First-principles data

According to HSE06 on r2SCAN+rVV10 geometries, non-polar orthorhombic (Pbcn) HfO2 with La on 12.5% of the cation sites and compensating vacancies on 3.12% of the O sites, with the dopants filling adjacent cation planes in turn, normal to the polar phase's c axis (Hf28La4O62 periodic cell, no epitaxial constraint, relaxed lattice) (remark: not checked against measurements) has a calculated Eg (counting any defect levels) of 5.04 eV.
At the rev-vdW-DF2 level, a bilayer of GaSe-type Ga2SeTe (Se-Ga-Ga-Te from the bottom) on ZrSe2 in AbC AccA stacking (site order bottom to top, uppercase = anion, coherently strained layers) (remark: not checked against measurements; rough, as the gap is nearly or fully closed) shows a calculated Eg of 0.07 eV.
At the r2SCAN level, wurtzite ZnO with 25% Co on the cation sublattice (stress-free, Zn36Co12O48 SQS supercell, one configuration) (remark: the same calculation in HSE06 missed its lab check; an electronic state is unsure) shows a calculated Eg (counting any defect levels) of 0.06 eV.
According to HSE06 on r2SCAN+rVV10 geometries, ZrO2 (polar orthorhombic, No. 29) doped with Sc and W on 12.5% and 6.25% of the cation sites respectively (stress-free, one SQS (Zr26Sc4W2O64), homogeneous switching, polar layers become spacers and spacers become polar) (remark: another path to the same state is lower) has a calculated Eg (at the transition state) of 4.31 eV.
At the HSE06 on r2SCAN+rVV10 geometries level, a Pbcn-phase HfO2 supercell with 3.12 Al and 3.12 Y substituents per 100 cation sites and 1.56 charge-compensating vacancies per 100 O sites (stress-free, Hf30AlYO63 SQS supercell, one configuration) (remark: not checked against measurements) shows a calculated Eg (counting any defect levels) of 5.76 eV.
At the PBEsol level, rock salt Al0.67Sc0.33N with Mg on 2.08% of the cation sites and Si on 2.08% of the cation sites (stress-free, one quasi-random Al30Sc16SiMgN48 cell) (remark: the same calculation in HSE06 missed its lab check) shows a calculated Eg (counting any defect levels) of 1.27 eV.
At the HSE06 level, monoclinic P21/c ZrO2 co-doped with Ba (6.25%) and Nb (12.5%) on the cation sublattice (stress-free, Zr26Nb4Ba2O64 SQS supercell, one configuration) (remark: not checked against measurements; the monoclinic phase is strongly distorted) shows a calculated Eg (counting any defect levels) of 4.47 eV.
At the optB86b-vdW level, monolayer MgCl2 on monolayer ZrS2 in antiparallel AbC BaC stacking (site order bottom to top, uppercase = anion, coherently strained layers) (remark: not checked against measurements) shows a calculated Eg of 1.07 eV.